DFT results

a free-standing (111) film of 6 cation layers cut from polar orthorhombic (Pca21) Hf0.5Zr0.5O2, polar axis c, Hf and Zr in alternate planes, with 1 × (OH⁻ added on the positive face and H⁺ added on the negative face), doped with 1 Ti for Hf per 45 Å² cell, dopants in the outermost cation layer at the polarization's negative face | one-shot HSE06 on r2SCAN+rVV10 orbitals and geometries (remark: not checked against measurements) | solution energy (taking up rutile TiO2 and giving off monoclinic HfO2) 0.174 eV per Ti